First-principles data

WC in P$\bar{6}$m2, hexagonal, WC-type phase, under pure shear stress on (0001) along [1$\bar{1}$00] by r²SCAN => interatomic distance of the most elongated W-C neighbor pair at 0% applied shear strain 2.199 Å, interatomic distance of the most elongated W-C neighbor pair at 1.4% applied shear strain 2.215 Å, interatomic distance of the most elongated W-C neighbor pair at 3.5% applied shear strain 2.240 Å, interatomic distance of the most elongated W-C neighbor pair at 7% applied shear strain 2.287 Å, interatomic distance of the most elongated W-C neighbor pair at 10.5% applied shear strain 2.347 Å, interatomic distance of the most elongated W-C neighbor pair at 12.2% applied shear strain 2.388 Å